{"formula": "Mg2MoO4", "sg": "P4122", "xc": "r2SCAN+U", "highest mode slope [cm-1/GPa]": 4.3, "highest mode Gruneisen parameter": 0.93, "least Gruneisen parameter of modes from 50 cm-1": -1.01, "bulk modulus [GPa]": 151}
{"formula": "Mg₅CdS₆", "sg": "C2/m, #12", "xc": "DFT (r2SCAN)", "highest mode slope [cm-1/GPa]": 4.6, "highest mode Gruneisen parameter": 1.10, "least Gruneisen parameter of modes from 50 cm-1": 0.83, "bulk modulus [GPa]": 80}
{"formula": "YO(NO3)", "sg": "Pcca", "xc": "r2SCAN+rVV10", "highest mode slope [cm-1/GPa]": -1.6, "highest mode Gruneisen parameter": -0.06, "least Gruneisen parameter of modes from 50 cm-1": -0.06, "bulk modulus [GPa]": 58}
{"formula": "Hf₆Pd₇Al₁₆", "sg": "Fm3̄m, #225", "xc": "DFT (r2SCAN)", "highest mode slope [cm-1/GPa]": 4.1, "highest mode Gruneisen parameter": 1.51, "least Gruneisen parameter of modes from 50 cm-1": 1.2, "bulk modulus [GPa]": 143}
{"formula": "ilmenite-type MgGeO3", "sg": "R-3", "xc": "DFT (r2SCAN)", "highest mode slope [cm-1/GPa]": 4.4, "highest mode Gruneisen parameter": 1.15, "least Gruneisen parameter of modes from 50 cm-1": 0.74, "bulk modulus [GPa]": 186, "lab value": "bulk modulus = 195 GPa (ilmenite, diamond-anvil powder XRD)"}
{"formula": "GaTi₄N₃", "sg": "P6₃/mmc, #194", "xc": "DFT (r2SCAN)", "highest mode slope [cm-1/GPa]": 3.7, "highest mode Gruneisen parameter": 1.32, "least Gruneisen parameter of modes from 50 cm-1": 1.23, "bulk modulus [GPa]": 216}
{"formula": "TmNiSb", "sg": "F-43m", "xc": "DFT (r2SCAN)", "highest mode slope [cm-1/GPa]": 3.6, "highest mode Gruneisen parameter": 2.09, "least Gruneisen parameter of modes from 50 cm-1": 1.7, "bulk modulus [GPa]": 104}
{"formula": "Ti6Co16Si7", "sg": "Fm-3m", "xc": "DFT (r2SCAN)", "highest mode slope [cm-1/GPa]": 4.1, "highest mode Gruneisen parameter": 1.60, "bulk modulus [GPa]": 196}
{"formula": "Er₅Sb₃", "sg": "P6₃/mcm, #193", "xc": "r2SCAN+rVV10", "highest mode slope [cm-1/GPa]": 3.9, "highest mode Gruneisen parameter": 1.66, "least Gruneisen parameter of modes from 50 cm-1": 0.4, "bulk modulus [GPa]": 77}
{"formula": "ilmenite-type TlSbO₃", "xc": "r2SCAN+rVV10", "highest mode slope [cm-1/GPa]": 3.8, "highest mode Gruneisen parameter": 0.15, "least Gruneisen parameter of modes from 50 cm-1": -0.31, "bulk modulus [GPa]": 26}
{"formula": "zinc-blende cobalt mononitride", "xc": "DFT (r2SCAN)", "highest mode slope [cm-1/GPa]": 6.3, "highest mode Gruneisen parameter": 2.03, "least Gruneisen parameter of modes from 50 cm-1": 2.03, "bulk modulus [GPa]": 197}
{"formula": "SrCa(O2)2", "sg": "C2", "xc": "DFT (r2SCAN)", "highest mode slope [cm-1/GPa]": 5.9, "highest mode Gruneisen parameter": 0.56, "least Gruneisen parameter of modes from 50 cm-1": 0.54, "bulk modulus [GPa]": 84}